{"formula": "face-centered cubic Zr", "xc": "PET-OMat-S (machine-learned potential)", "bulk modulus [GPa]": 83, "experimental value": "Zr (P63/mmc): bulk modulus 89 GPa"}
{"formula": "CdMnSSe", "sg": "Cm, no. 8", "xc": "SevenNet-0 (machine-learned potential)", "bulk modulus [GPa]": 48}
{"formula": "fluorite-type AuGa2", "xc": "DFT-LDA", "bulk modulus [GPa]": 100}
{"formula": "ordered ZnS0.4Se0.4Te0.2", "sg": "I-4m2, no. 119", "xc": "DFT-LDA", "bulk modulus [GPa]": 73}